HSE06+BSE run on AuPO4 [I-4], on the lattice of AuAsO4 finished: binding energy of the lowest direct exciton = 1.473 eV, energy of the lowest bright exciton = 1.785 eV
DFT-PBEsol run on RbAlPH [P6_3mc] finished: volume = 21.3 Å³ per atom
hybrid DFT (HSE06) run on AgAuAl2O4 [P-6m2], at 2.5 GPa finished: computed smallest direct gap = 2.656 eV
DFT-PBEsol run on CsAuTe2Se [C2/c] finished: hole mass (harmonic mean over directions) = 0.384 m_e, shear modulus (Hill average) = 6.38 GPa, Young's modulus (Hill average) = 16.90 GPa, highest zone-centre vibration of the computed cell = 189.9 cm⁻¹, energy of mixing from CsAuSe3 and CsAuTe3 in the C2/c structure = 7.827 meV/atom, Poisson's ratio (Hill average) = 0.325